DFT results

We ran r²SCAN on a substitutional zirconium impurity at the zinc site (Zr(Zn)) in ZnInGaO4 (#160) (ordered cell, defect charge +2) and found that its distance of the zirconium atom from its nominal lattice position is 0.03 Å. When Zr on Al's site in wurtzite AlN (P63mc) (neutral, 1 unpaired electron) is calculated with r²SCAN, the distance of the zirconium atom from its nominal lattice position is 0.23 Å. When a substitutional zirconium impurity at the aluminum site (Zr(Al)) in corundum (Al2O3) (charge state +1) is calculated with r²SCAN, the distance of the zirconium atom from its nominal lattice position is 0.17 Å.